With HSE, we obtain for the arsenic-fluorine pair (As_N–F_N) in GaN (charge +1, spin 1/2, about C1 symmetry, nucleus: Ga with 3 N at 1.92 to 1.94 Å, 2.9 Å from the atom with the most spin) (remark: this charge is never the stable one; the isotropic part lacks core polarization) a ⁶⁹Ga A-tensor eigenvalue of least magnitude of 292 MHz, a middle principal value of A(⁶⁹Ga) by magnitude of 295 MHz and a largest-magnitude principal value of the ⁶⁹Ga hyperfine tensor of 417 MHz.
Calculations on the hafnium-lithium pair (Hf_Ga–Li_Ga) in beta-Ga2O3 (charge 0, spin 1/2, on the Ga site with 6 O at a mean 2.00 Å and the Ga site with 6 O at a mean 2.00 Å, about C1 symmetry, nucleus: Ga with 4 O at 1.81 to 1.90 Å, 1.9 Å from the atom with the most spin) with HSE (remark: the isotropic part lacks core polarization) yield a ⁶⁹Ga A-tensor eigenvalue of least magnitude of -80.9 MHz, a middle principal value of A(⁶⁹Ga) by magnitude of -86.3 MHz and a largest-magnitude principal value of the ⁶⁹Ga hyperfine tensor of -89.6 MHz.